Calculated properties

| compound | symmetry | case | method | remark | specific surface energy [J/m²] |
|---|---|---|---|---|---|
| Ga2SbS4 | I4/m | (100) surface, 3.6 Å film | rev-vdW-DF2 | doubtful: it includes the strain energy of another functional's geometry | 0.5 |
| BaI4 | P-1 | (100) surface, 17.2 Å film | r2SCAN meta-GGA | - | 0.2 |
| WRuO4 (100) | Cmmm, no. 65 | 10.2 Å thick film | DFT (PBEsol) | - | 1.7 |
| CoPt4Ni | P4/mmm | (110) surface, 3.8 Å film | PET-OMat-S (machine-learned potential) | - | 2.1 |